At the r2SCAN level, Ag2CoIrTe4 in P2/m shows a density of states within about 0.4 eV of the Fermi level of 0.213 states/eV per atom and an energy of mixing from AgIrTe2 and AgCoTe2 in the R-3m structure of 9.879 meV/atom.
According to HSE06, MnCo$_{10}$Ni in #25 has a density of states within about 0.4 eV of the Fermi level of 0.282 states/eV per atom, a spin polarisation near the Fermi level of -12.39 % and a largest spin moment on one atom of 3.917 μB.
According to PBEsol, W substituting for Nb in Nb2CuC in P63/mmc (1 in 16) has a density of states within about 0.4 eV of the Fermi level of 0.645 states/eV per atom.
According to r2SCAN, $\mathrm{Sc_{In}}^{×}$ in Sc$_{3}$Pt$_{4}$In in #166 (calculated in a cell of 32 atoms) has a density of states within about 0.4 eV of the Fermi level of 0.500 states/eV per atom.
According to HSE06, $\mathrm{Sn_{Ga}}$ in TaV$_{2}$Ga in #123 (Sn doping level: 25%) has a density of states within about 0.4 eV of the Fermi level of 0.618 states/eV per atom.
At the HSE06 level, a neutral Zn-on-Sc antisite (next to 4 Al, 3 Pd and 1 Zn) in Sc4PdZnAl2 in R-3m (32-atom cell) shows a density of states within about 0.4 eV of the Fermi level of 0.422 states/eV per atom.
According to HSE03, $\mathrm{v_{Ni}}^{×}$ in NiCu$_{3}$ in #139 (calculated in a cell of 32 atoms) has a density of states within about 0.4 eV of the Fermi level of 0.302 states/eV per atom.
According to HSE06, a neutral Ga vacancy (12-fold site) in CaPdGa11 in P-1 (26-atom cell) has a density of states within about 0.4 eV of the Fermi level of 0.302 states/eV per atom.
According to LDA, a neutral Cu vacancy (next to 5 Al, 2 Cu and 3 Pt) in Pt2Cu3Al4 in P2/m (36-atom cell) has a density of states within about 0.4 eV of the Fermi level of 0.369 states/eV per atom.
At the r2SCAN level, K2MgCoH6 in P-3 shows a density of states within about 0.4 eV of the Fermi level of 0.280 states/eV per atom.
At the LDA level, $\mathrm{P_{As}}$ (site 1 of 3) in Zr$_{2}$CuAs$_{4}$ in #115 (1 out of 16) shows a density of states within about 0.4 eV of the Fermi level of 0.264 states/eV per atom.
According to r2SCAN, Cd substituting for Cu (site 1 of 2) in Ti8MnCu3 in P4/mmm (1 in 12) has a density of states within about 0.4 eV of the Fermi level of 0.945 states/eV per atom.
At the HSE06 level, a neutral Mg vacancy (next to 2 Bi, 4 Mg and 6 Sn) in Mg6Sn5Bi in C2/m (24-atom cell) shows a density of states within about 0.4 eV of the Fermi level of 0.355 states/eV per atom.
At the optPBE-vdW level, Al substituting for Sn in Ba5Ga5Sn in P-6m2 (1 in 4) shows a density of states within about 0.4 eV of the Fermi level of 0.500 states/eV per atom.
At the PBEsol level, $\mathrm{v_{Cu}}^{×}$ (9-fold site) in Au$_{2}$Cu$_{2}$Sn in #107 (calculated in a cell of 25 atoms) shows a density of states within about 0.4 eV of the Fermi level of 0.310 states/eV per atom.
At the PBEsol level, $\mathrm{Cr_{Fe}}$ (next to 4 Fe, 4 Mn and 4 Ni) in MnFe$_{2}$Ni$_{2}$ in #123 (Cr doping level: 12.5%) (remark: doubtful) shows a density of states within about 0.4 eV of the Fermi level of 1.024 states/eV per atom, a spin polarisation near the Fermi level of -7.52 %, a net spin moment of the cell of 16.32 μB and a largest spin moment on one atom of 2.756 μB.
According to r2SCAN, $\mathrm{Hf_{Sc}}$ in NiAs-type scandium monotelluride (1 out of 24) has a density of states within about 0.4 eV of the Fermi level of 0.757 states/eV per atom.
According to SCAN+rVV10, Pt substituting for Mo in gamma-MoC in P-6m2 (1 in 18) has a density of states within about 0.4 eV of the Fermi level of 0.247 states/eV per atom.
According to r2SCAN+D3(BJ), C49-titanium disilicide has a density of states within about 0.4 eV of the Fermi level of 0.257 states/eV per atom.
At the vdW-DF3-opt1 level, Sc$_{7}$CBr$_{12}$ in #146 (remark: doubtful: a missing or small moment may come from starting with too little spin, or none) shows a density of states within about 0.4 eV of the Fermi level of 0.416 states/eV per atom.
At the SCAN+rVV10 level, $\mathrm{Ag_{Au}}$ in AuNiSb in #216 (1 out of 8) shows a density of states within about 0.4 eV of the Fermi level of 0.518 states/eV per atom.
At the PBEsol level, $\mathrm{v_{Sr}}^{×}$ in Sr$_{3}$RhIn$_{3}$Sn$_{2}$ in #157 (calculated in a cell of 27 atoms) (remark: doubtful: the average over energy may be far from the value at the Fermi level itself, and can even change the other way) shows a density of states within about 0.4 eV of the Fermi level of 0.593 states/eV per atom.
According to r2SCAN+D3(BJ)-ATM+SOC, Ta$_{3}$NbRu$_{2}$ in #38 (remark: doubtful: the average over energy may be far from the value at the Fermi level itself, and can even change the other way) has a density of states within about 0.4 eV of the Fermi level of 0.779 states/eV per atom.
At the HSE06 level, $\mathrm{Zr_{Sc}}$ (next to 2 As and 3 S) in Sc$_{8}$As$_{4}$S$_{3}$ in #12 (1 out of 16) shows a density of states within about 0.4 eV of the Fermi level of 0.324 states/eV per atom.